| Formula | Space group | Case | Functional | Remark | Result |
|---|---|---|---|---|---|
| Al<sub>4</sub>Sb<sub>3</sub>As | P-43m, no. 215 | P<sub>i</sub> defect, ordered alloy | G0W0 from r2SCAN + r2SCAN+rVV10 relaxation energies | a lower state may be missing; spin-orbit coupling matters here, and is left out; not converged with the cell's size; not checked against measurements | (+/−) defect level above the top of the valence band 0.69 eV |
| antiferroelectric PZO | - | Mn<sub>Zr</sub> defect | DFT-HSE06 | not converged with the cell's size; less sure for a partly filled d or f shell; the carriers may be the host's own; a charge may not be stable; the host's gap is unsure; this method missed its lab check | (3+/0) defect level above the top of the valence band 0.33 eV; (3+/0) defect level below the bottom of the conduction band 3.59 eV |
| zinc-blende InP | F-43m | Ta on In's site, net spin 0 μB at charge +2 and 1 μB at charge +1 | DFT-HSE06 | - | (2+/+) defect level above the top of the valence band 0.55 eV; (2+/+) defect level below the bottom of the conduction band 0.80 eV |
| tin interstitial in amorphous Si<sub>2</sub>N<sub>2</sub>O | - | ensemble mean over amorphous models, lowest-energy site in each | DFT-r2SCAN | not checked against measurements; a learned potential made the glass; the guest binds to a flaw of the glass in some cells | (2+/0) defect level above the top of the valence band 1.15 eV |